DFT results

- palladium silicide (Pd₂Si) (P6̄2m, hexagonal), Y impurity, rich limits from the elemental reference phases or the onset of spontaneous vacancy formation, neglecting secondary compound phases: optB86b-vdW on r²SCAN geometries (remark: the same calculation in r2SCAN missed its lab check) activation energy for Pd-vacancy-mediated diffusion at equilibrium under Pd-rich conditions, referenced to the most stable site 3.87 eV, activation energy for Pd-vacancy-mediated diffusion at equilibrium under Si-rich conditions, referenced to the most stable site 1.65 eV